First-principles data

| formula | system | method | remark | result |
|---|---|---|---|---|
| In3/Cu(100) | most stable horizontal arrangement | r2SCAN+rVV10 | - | r_min(In-In) within the cluster 3.49 Å; shortest adsorbate–Cu(surface) distance 2.68 Å; total Bader charge of the cluster 0.80 e; total Hirshfeld spin moment of the cluster 0.0 Bohr magnetons; adhesion energy relative to the free cluster frozen in its supported geometry (positive = bound) 7.04 eV |
| 2×1-reconstructed clean Ge(001) | reaction BH3(g) → BH2* + H* (dissociative adsorption) at the two atoms of one dimer (bare Ge and bare Ge), slab model with a 2.56 nm² lateral cell | transition-state theory on rev-vdW-DF2//r2SCAN+rVV10 | r2SCAN+rVV10 missed its lab check on barriers | log10 k_ads→TS (k in s⁻¹) at 300 °C 11.7; log10 k_ads→TS (k in s⁻¹) at 400 °C 11.9; log10 k_ads→TS (k in s⁻¹) at 500 °C 12.1 |
| a-Si3N4 surface bearing 4.3 NH2 groups and 4.3 NH groups per nm² | reaction N-H* + Hf(NEtMe)4 → N-Hf(NEtMe)3* + HNEtMe (Hf(NEtMe)4 = tetrakis(ethylmethylamido)hafnium) at a full inhibitor layer of acetylacetone (enol) (bound by Hacac + NH2* → C5H7O2* + NH3; 3.4 per nm²), less one molecule per cell,, supercell area 1.16 nm², p_gas = 10 Pa | transition-state theory on optB88-vdW//r2SCAN+rVV10 | not checked against measurements; crowded by its periodic images; from a constrained structure, not a true saddle; its edge-sharing tetrahedra may be unusually reactive; one patch of a glass that a learned potential made; the slab has a lower form; with estimated vibrations | base-10 logarithm of the per-site net rate in s⁻¹ at 150 °C, assuming no competing reactions -20.4; base-10 logarithm of the per-site net rate in s⁻¹ at 250 °C, assuming no competing reactions -17.4; base-10 logarithm of the per-site net rate in s⁻¹ at 350 °C, assuming no competing reactions -15.3 |
| polar Pca2₁ phase of ZrO2 with 12.5 cat.% Lu and 12.5 cat.% Ta | σ = 0, single SQS configuration, Zr24Lu4Ta4O64 | PBEsol | not checked against measurements | Hill average of the bulk modulus, KH 199 GPa; shear modulus (Voigt–Reuss–Hill average) 100 GPa |